First-principles data

We ran HSE06 on the (001) surface of MgV5Ru6 (Immm) (12.6 Å film) and found that its theoretical energy gap is 0.00 eV.

When AuRbK3Br2Cl (Pm, monoclinic) is calculated with HSE06, the theoretical energy gap is 3.81 eV.

We ran PBEsol on a (001)-oriented CoIr3Ru surface (C2/m, monoclinic) (10.1 Å thick film) and found that its theoretical energy gap is 0.00 eV.

When a (100)-oriented FeNb2 surface (I4/mmm, tetragonal) (6.2 Å thick film) is calculated with PBEsol+DMFT, the theoretical energy gap is 0.00 eV.

We ran HSE06 on a (10-10) slab of SnPt2Y (~12 Å thick) and found that its theoretical energy gap is 0.00 eV.

When a (100)-oriented AgLaMgSi2 surface (I-4m2, tetragonal) (4.2 Å thick film) is calculated with r²SCAN+SOC, the theoretical energy gap is 0.00 eV.

When WMo5TaNb2 (Cm, monoclinic) is calculated with HSE06, the theoretical energy gap is 0.00 eV.

We ran PBEsol+DMFT on Pt4Rh3 (Fmmm, orthorhombic) and found that its theoretical energy gap is 0.00 eV.

We ran GW (G0W0@r²SCAN) on ordered In0.5Ga0.5P (Pmc21, orthorhombic) and found that its theoretical energy gap is 1.91 eV. Measurements on In0.5Ga0.5P (alloy, F-43m) find a band gap of 1.85 eV (direct).

When Nb4CrN5 (I4/m) is calculated with r²SCAN+rVV10, the theoretical energy gap is 0.00 eV.

When MnCaCsCl6 (C2, monoclinic) is calculated with HSE12, the theoretical energy gap is 2.48 eV.

When Y3ZnGa3Ge2 (P-62m) is calculated with HISS, the theoretical energy gap is 0.00 eV.